First-principles data

compound, symmetry, system, theory, remark, result
CeAsSb, P4/nmm, -, PBEsol+SOC, "doubtful: the average over energy may be far from the value at the Fermi level itself, and can even change the other way", density of states within about 0.4 eV of the Fermi level 1.604 states/eV per atom
In2NiO4 spinel, -, FM, r²SCAN, -, density of states within about 0.4 eV of the Fermi level 0.455 states/eV per atom; spin polarisation near the Fermi level -99.09 %; largest spin moment on one atom 1.650 μB
ReSn3S6Se2, Pm, -, rev-vdW-DF2, -, density of states within about 0.4 eV of the Fermi level 0.320 states/eV per atom; spin polarisation near the Fermi level 4.26 %; largest spin moment on one atom 0.679 μB
AlB5N3As3, Amm2, -, r2SCAN+rVV10, -, density of states within about 0.4 eV of the Fermi level 0.191 states/eV per atom